Calculated properties

* Ti<sub>3</sub>Pt<sub>2</sub>Ga<sub>2</sub> (C2/m, No. 12): r²SCAN D(E<sub>F</sub>) 0.39 per eV per atom
* Ta<sub>3</sub>C<sub>2</sub>P (P6<sub>3</sub>/mmc, No. 194): r²SCAN plasma energy 4.14 eV, r.m.s. Fermi speed 4.95 ×10⁵ m/s, product of resistivity and mean free path 15.2 ×10⁻¹⁶ Ω m², ħω_p,min 3.57 eV, largest intraband plasma frequency 5.10 eV, product of resistivity and electron mean free path along the most favourable axis 10.6 ×10⁻¹⁶ Ω m²
* RbK2PaS4 (No. 10): r2SCAN+rVV10 shifted to the HSE06 gap n(0) 2.07, high-frequency dielectric constant ε<sub>∞</sub> 4.27, real refractive index (589 nm) 2.17, long-wavelength Δn 0.199, 589 nm birefringence 0.241, Abbe number 12
* CaZn<sub>2</sub>Ga<sub>3</sub> (P6/mmm, No. 191): r²SCAN shortest Zn–Ga distance 2.62 Å, shortest Ca–Zn distance 3.23 Å
* Ca<sub>2</sub>MgPt<sub>3</sub>Ge<sub>4</sub> (P-4m2, No. 115): r²SCAN λ at the reflectance dip 410 nm, R at the reflectance dip 29 %
* C<sub>22</sub>H<sub>24</sub>La<sub>2</sub>O<sub>16</sub> (P-1, No. 2): r2SCAN+rVV10 principal EFG component V<sub>zz</sub> at the La site -8.80 ×10²¹ V/m², η of the EFG at La 0.88, absolute value of eQV_zz/h at the lanthanum nucleus 43.9 MHz, highest nuclear quadrupole resonance frequency of lanthanum 8.62 MHz
* BaSnVF6 (P1): r2SCAN+U Curie temperature 0.95 K, mean-field ordering temperature 1.2 K, paramagnetic Curie–Weiss temperature 1.2 K, energy width of the spin-wave spectrum 0.36 meV, spin-wave stiffness constant D 1.1 meV Å², magnetic exchange stiffness (A<sub>ex</sub>) 0.01 pJ/m
* ordered BaGe<sub>2.5</sub>Si<sub>1.5</sub>O<sub>9</sub> (P-6, No. 174): r²SCAN effective mass of conduction electrons within the a–b plane 0.50 m_0, electron effective mass along [001] 0.52 m_0
* Dy<sub>5</sub>Ni<sub>2</sub>In<sub>4</sub> (Pbam, No. 55): r²SCAN C<sub>44</sub> 45.8 GPa, C<sub>55</sub> 54.4 GPa, C<sub>66</sub> 43.4 GPa
* Rb2ReO2F4 (Cmc21): r²SCAN 2p-projected electron count per F site in the occupied bands 5.6, mean energy of the filled fluorine 2p states measured from the valence band edge -5.21 eV
* Bi<sub>4</sub>PdO<sub>7</sub> (C2/m, No. 12): r²SCAN shortest Pd–O distance 2.00 Å, shortest Bi–O distance 2.14 Å
* scheelite-type CsRuO4 (I41/a, #88): HSE06 maximum magnitude of the atomic-sphere moment μ(Ru) 0.38 μB